{"formula": "CoNiAl2", "sg": "Fm-3m", "xc": "EAM (force field)", "bulk modulus [GPa]": 117}
{"formula": "HfN", "sg": "P63/mmc", "case": "-1.5% uniaxial strain along [0001]", "xc": "r²SCAN+rVV10", "remark": "doubtful", "mean Fermi velocity [10⁵ m/s]": 5.202}